Simulation summary

| crystal | symmetry | case | theory | remark | net spin moment [Bohr magnetons per atom] |
|---|---|---|---|---|---|
| AlCr<sub>2</sub>As | P2<sub>1</sub>, No. 4 | +3% (100) biaxial strain | rSCAN | - | 0.8 |
| MnBi2Te4 | R-3m | - | LDA | not the ground state | 0.7 |
| MnNbBaSb<sub>2</sub> | I-4m2, No. 119 | fixed BaNbMnAs<sub>2</sub> cell | optB88-vdW | - | 0.3 |
| VTiO<sub>4</sub> | - | isolated sheet, +1.5% in-plane uniaxial strain perpendicular to the shortest lattice vector, other dimensions fixed | PBEsol | - | 0.2 |
| NiCo<sub>3</sub>Ge<sub>2</sub> | Pm, No. 6 | under +1.5% shear between [100] and [010] | vdW-DF-cx | - | 0.2 |
| Na2Cu2TeO6 | C2/m | +1.5% uniaxial strain along [001] | HSE06 | - | 0.0 |
| Ni<sub>3</sub>Nb | Pm-3m, No. 221 | at 7.5 GPa | LDA | - | 0.0 |
| Cs2AuMnCl6 | P-3m1 | at 4 GPa | PBE | - | 0.4 |